We ran r²SCAN+U on Ba1 F2 Fe1 O4 P1 (P21/c) and found that its elastic constant C44 is 38.1 GPa, its elastic constant C55 is 48.2 GPa, its elastic constant C66 is 45.1 GPa, its elastic constant C15 is -17.5 GPa, its elastic constant C25 is -8.9 GPa and its elastic constant C35 is -5.5 GPa.

When lead fluoride sulfate (C2/c) is calculated with r2SCAN meta-GGA, the elastic constant C11 is 95.0 GPa, the elastic constant C12 is 64.5 GPa, the elastic constant C13 is 58.7 GPa, the elastic constant C22 is 102 GPa, the elastic constant C23 is 52.2 GPa and the elastic constant C33 is 105 GPa.

We ran r2SCAN meta-GGA on HoAsSe (Pnma) and found that its elastic constant C11 is 147 GPa, its elastic constant C12 is 41.9 GPa, its elastic constant C13 is 43.0 GPa, its elastic constant C22 is 165 GPa, its elastic constant C23 is 54.9 GPa and its elastic constant C33 is 153 GPa.

When Co1 F6 Pd1 (R-3) is calculated with r²SCAN+U, the elastic constant C15 is -2.2 GPa.